DFT (PBEsol) predicts that Zr5SiSb3 [No. 193] (r2SCAN structure) has a Sharvin conductance per unit area through the (0001) plane of 0.312 ×10¹⁵ S/m², a Sharvin conductance per unit area through the (10-10) plane of 0.226 ×10¹⁵ S/m², a Sharvin conductance per unit area through the (11-20) plane of 0.226 ×10¹⁵ S/m² and a Sharvin conductance per unit area through the (10-11) plane of 0.278 ×10¹⁵ S/m².

LAK predicts that alpha-NbPd3 (r2SCAN structure) has a Sharvin conductance per unit area through the (001) plane of 0.440 ×10¹⁵ S/m², a Sharvin conductance per unit area through the (100) plane of 0.599 ×10¹⁵ S/m², a Sharvin conductance per unit area through the (110) plane of 0.644 ×10¹⁵ S/m², a Sharvin conductance per unit area through the (101) plane of 0.570 ×10¹⁵ S/m² and a Sharvin conductance per unit area through the (111) plane of 0.623 ×10¹⁵ S/m².

DFT (r2SCAN) predicts that Na2CdPb [No. 216] (r2SCAN structure) has a Sharvin conductance per unit area through the (001) plane of 0.121 ×10¹⁵ S/m², a Sharvin conductance per unit area through the (110) plane of 0.114 ×10¹⁵ S/m² and a Sharvin conductance per unit area through the (111) plane of 0.112 ×10¹⁵ S/m².

DFT (PBEsol) predicts that HfRuP [P-62m] (r2SCAN structure) has a Sharvin conductance per unit area through the (0001) plane of 0.739 ×10¹⁵ S/m², a Sharvin conductance per unit area through the (10-10) plane of 0.281 ×10¹⁵ S/m², a Sharvin conductance per unit area through the (11-20) plane of 0.281 ×10¹⁵ S/m² and a Sharvin conductance per unit area through the (10-11) plane of 0.641 ×10¹⁵ S/m².

hybrid DFT (HSE06) predicts that B20 AuBe (r2SCAN structure) has a Sharvin conductance per unit area through the (001) plane of 0.534 ×10¹⁵ S/m², a Sharvin conductance per unit area through the (110) plane of 0.534 ×10¹⁵ S/m² and a Sharvin conductance per unit area through the (111) plane of 0.546 ×10¹⁵ S/m².

TASK predicts that Y2Rh3Ge [R-3m] (remark: not checked against measurements) has a Sharvin conductance per unit area through the (0001) plane of 0.729 ×10¹⁵ S/m², a Sharvin conductance per unit area through the (10-10) plane of 0.443 ×10¹⁵ S/m², a Sharvin conductance per unit area through the (11-20) plane of 0.430 ×10¹⁵ S/m², a Sharvin conductance per unit area through the (10-11) plane of 0.495 ×10¹⁵ S/m² and a ballistic conductance per area, mean over all planes of 0.548 ×10¹⁵ S/m².

LAK gives Ca5Pb3 [P63/mcm] (r2SCAN structure) a Sharvin conductance per unit area through the (0001) plane of 0.332 ×10¹⁵ S/m², a Sharvin conductance per unit area through the (10-10) plane of 0.141 ×10¹⁵ S/m², a Sharvin conductance per unit area through the (11-20) plane of 0.140 ×10¹⁵ S/m² and a Sharvin conductance per unit area through the (10-11) plane of 0.276 ×10¹⁵ S/m².

LAK predicts that YRuB2 [No. 62] (r2SCAN structure, axes b < a < c) has a Sharvin conductance per unit area through the (111) plane of 0.347 ×10¹⁵ S/m².

hybrid DFT (HSE06) gives YPtSi [Pnma] (r2SCAN structure, axes b < a < c) a Sharvin conductance per unit area through the (001) plane of 0.358 ×10¹⁵ S/m², a Sharvin conductance per unit area through the (100) plane of 0.378 ×10¹⁵ S/m², a Sharvin conductance per unit area through the (010) plane of 0.579 ×10¹⁵ S/m², a Sharvin conductance per unit area through the (110) plane of 0.529 ×10¹⁵ S/m², a Sharvin conductance per unit area through the (101) plane of 0.368 ×10¹⁵ S/m² and a Sharvin conductance per unit area through the (011) plane of 0.544 ×10¹⁵ S/m².

r2SCAN with spin–orbit coupling predicts that La2Pd2Pb [P4/mbm] (r2SCAN structure) has a Sharvin conductance per unit area through the (001) plane of 0.367 ×10¹⁵ S/m², a Sharvin conductance per unit area through the (100) plane of 0.301 ×10¹⁵ S/m², a Sharvin conductance per unit area through the (110) plane of 0.313 ×10¹⁵ S/m², a Sharvin conductance per unit area through the (101) plane of 0.375 ×10¹⁵ S/m² and a Sharvin conductance per unit area through the (111) plane of 0.377 ×10¹⁵ S/m².

DFT (r2SCAN) predicts that β-brass (CuZn) (r2SCAN structure) has a Sharvin conductance per unit area through the (001) plane of 1.05 ×10¹⁵ S/m², a Sharvin conductance per unit area through the (110) plane of 1.03 ×10¹⁵ S/m² and a Sharvin conductance per unit area through the (111) plane of 1.09 ×10¹⁵ S/m².

DFT (PBEsol) gives Sc5Re2C7 [Cmmm] (r2SCAN structure, axes c < a < b) a Sharvin conductance per unit area through the (111) plane of 0.287 ×10¹⁵ S/m².

r2SCAN with spin–orbit coupling predicts that BaPtSn3 [No. 107] (r2SCAN structure) has a Sharvin conductance per unit area through the (001) plane of 0.276 ×10¹⁵ S/m², a Sharvin conductance per unit area through the (100) plane of 0.333 ×10¹⁵ S/m², a Sharvin conductance per unit area through the (110) plane of 0.319 ×10¹⁵ S/m², a Sharvin conductance per unit area through the (101) plane of 0.332 ×10¹⁵ S/m² and a Sharvin conductance per unit area through the (111) plane of 0.321 ×10¹⁵ S/m².

LAK gives K3Au5Tl [Imma] (r2SCAN structure, axes a < c < b) a Sharvin conductance per unit area through the (001) plane of 0.171 ×10¹⁵ S/m², a Sharvin conductance per unit area through the (100) plane of 0.245 ×10¹⁵ S/m², a Sharvin conductance per unit area through the (010) plane of 0.163 ×10¹⁵ S/m², a Sharvin conductance per unit area through the (110) plane of 0.244 ×10¹⁵ S/m², a Sharvin conductance per unit area through the (101) plane of 0.224 ×10¹⁵ S/m² and a Sharvin conductance per unit area through the (011) plane of 0.168 ×10¹⁵ S/m².

LAK predicts that NbIr [No. 51] (remark: not checked against measurements; the lattice has imaginary phonons at 295 K in one or more functionals) has a Sharvin conductance per unit area through the (001) plane of 0.785 ×10¹⁵ S/m², a Sharvin conductance per unit area through the (100) plane of 0.682 ×10¹⁵ S/m², a Sharvin conductance per unit area through the (010) plane of 0.952 ×10¹⁵ S/m², a Sharvin conductance per unit area through the (110) plane of 0.962 ×10¹⁵ S/m², a Sharvin conductance per unit area through the (101) plane of 0.797 ×10¹⁵ S/m² and a Sharvin conductance per unit area through the (011) plane of 0.984 ×10¹⁵ S/m².

DFT (PBEsol) predicts that Ti2AlN [No. 194] (remark: not checked against measurements) has a Sharvin conductance per unit area through the (0001) plane of 0.483 ×10¹⁵ S/m², a Sharvin conductance per unit area through the (10-10) plane of 0.501 ×10¹⁵ S/m², a Sharvin conductance per unit area through the (11-20) plane of 0.502 ×10¹⁵ S/m², a Sharvin conductance per unit area through the (10-11) plane of 0.515 ×10¹⁵ S/m² and a ballistic conductance per area, mean over all planes of 0.529 ×10¹⁵ S/m².

DFT (PBEsol) gives ScRhGe [Pnma] (r2SCAN structure, axes b < a < c) a Sharvin conductance per unit area through the (001) plane of 0.250 ×10¹⁵ S/m², a Sharvin conductance per unit area through the (100) plane of 0.240 ×10¹⁵ S/m², a Sharvin conductance per unit area through the (010) plane of 0.332 ×10¹⁵ S/m², a Sharvin conductance per unit area through the (110) plane of 0.311 ×10¹⁵ S/m², a Sharvin conductance per unit area through the (101) plane of 0.264 ×10¹⁵ S/m² and a Sharvin conductance per unit area through the (011) plane of 0.330 ×10¹⁵ S/m².

LAK predicts that YAl2Ge2 [No. 164] (r2SCAN structure) has a Sharvin conductance per unit area through the (0001) plane of 0.145 ×10¹⁵ S/m², a Sharvin conductance per unit area through the (10-10) plane of 0.506 ×10¹⁵ S/m², a Sharvin conductance per unit area through the (11-20) plane of 0.513 ×10¹⁵ S/m² and a Sharvin conductance per unit area through the (10-11) plane of 0.451 ×10¹⁵ S/m².

DFT (PBEsol) gives TiNiAs [Pnma] (r2SCAN structure, axes b < a < c) a Sharvin conductance per unit area through the (111) plane of 0.336 ×10¹⁵ S/m².

LAK predicts that iodine (I) [No. 71] (r2SCAN structure, axes a < b < c) (remark: without dispersion, so weakly bound layers or chains may lie too far apart; the lattice has imaginary phonons at 295 K in one or more functionals) has a Sharvin conductance per unit area through the (111) plane of 0.603 ×10¹⁵ S/m².

DFT (PBEsol) gives Y3ReB7 [No. 63] (r2SCAN structure, axes a < c < b) a Sharvin conductance per unit area through the (111) plane of 0.233 ×10¹⁵ S/m².

LAK gives TaPt3 [Pmmn] (r2SCAN structure, axes a < c < b) a Sharvin conductance per unit area through the (111) plane of 0.464 ×10¹⁵ S/m².

hybrid DFT (HSE06) predicts that CaZnPb [No. 194] (r2SCAN structure) has a Sharvin conductance per unit area through the (0001) plane of 0.0281 ×10¹⁵ S/m², a Sharvin conductance per unit area through the (10-10) plane of 0.0661 ×10¹⁵ S/m², a Sharvin conductance per unit area through the (11-20) plane of 0.0680 ×10¹⁵ S/m² and a Sharvin conductance per unit area through the (10-11) plane of 0.0613 ×10¹⁵ S/m².

hybrid DFT (HSE06) predicts that A15 Mo3Ir (remark: not checked against measurements; the lattice has imaginary phonons at 295 K in one or more functionals) has a Sharvin conductance per unit area through the (001) plane of 0.663 ×10¹⁵ S/m², a Sharvin conductance per unit area through the (110) plane of 0.716 ×10¹⁵ S/m², a Sharvin conductance per unit area through the (111) plane of 0.744 ×10¹⁵ S/m² and a ballistic conductance per area, mean over all planes of 0.713 ×10¹⁵ S/m².